When the (111) facet of Rh₃Sn in Pm-3m (4.5 Å thick film) is calculated with DFT (r2SCAN), the average nearest-neighbor distance ⟨d_NN⟩ is 2.653 Å, the height difference between the highest and lowest nuclei in the film is 2.719 Å and the shortest interatomic contact is 2.605 Å.
We ran PET-OMAD-S (machine-learned potential) on ZnHgPb₈Se₈Te₂ in Amm2 and found that its mean atomic volume is 28.2 A^3/atom.
We ran DFT (PBEsol) on SnPo in F-43m and found that its formation energy from the elements is 0.15 eV per atom.
We ran rev-vdW-DF2 on Br₄ICl₃ in Imm2 and found that its polycrystalline shear modulus in the Voigt-Reuss-Hill approximation is 6.33 GPa, its VRH Young's modulus is 16.20 GPa, its maximum zone-centre vibrational frequency of the computational cell is 261.4 1/cm, its E_mix (ref. BrCl and BrI, both Cmcm) is -14.93 meV per atom and its Poisson's ratio (Hill) is 0.279.